First-principles data

At the PET-MAD, harmonic (on a structure that the potential relaxed and DFT didn't) level, H4 O5 Sr3 (space group R-3m, no. 166) shows a lowest Γ-point optical phonon frequency from a machine-learned potential (negative if imaginary) of 25 cm⁻¹, a MLIP highest zone-center phonon frequency without the non-analytical correction of 3830 cm⁻¹, a lowest phonon frequency at cell-doubling wavevectors from a machine-learning potential (negative if imaginary) of 15 cm⁻¹, a largest imaginary phonon frequency from a machine-learning potential (given as negative, 0 if none) of 0 cm⁻¹, a highest phonon wavenumber calculated with a machine-learning force field of 3840 cm⁻¹ and a first moment of the normalised phonon DOS from a machine-learned potential of 677 cm⁻¹.
At the PET-MAD, harmonic, on a structure that the potential relaxed and DFT didn't level, benitoite-type BaTiGe3O9 shows a lowest Γ-point optical phonon frequency from a machine-learned potential (negative if imaginary) of 54 cm⁻¹, a MLIP highest zone-center phonon frequency without the non-analytical correction of 904 cm⁻¹, a lowest phonon frequency at cell-doubling wavevectors from a machine-learning potential (negative if imaginary) of -35 cm⁻¹, a largest imaginary phonon frequency from a machine-learning potential (given as negative, 0 if none) of -35 cm⁻¹ and a highest phonon wavenumber calculated with a machine-learning force field of 919 cm⁻¹.